{"formula": "Ca3LaPt8", "sg": "Cm", "case": "Y substituting for Ca (next to 4 Ca and 12 Pt), 1 in 9", "xc": "r2SCAN+SOC", "density of electronic states g(E) within roughly 0.4 eV on either side of the Fermi level [states/eV per atom]": 0.568}
{"formula": "Nb2CuCS2", "sg": "P3m1", "case": "S_i⁰, 24-atom host supercell, chemical potentials taken from the elemental phases", "xc": "TM", "remark": "doubtful: it includes the strain energy of another functional's geometry", "ΔEf [eV]": 2.44}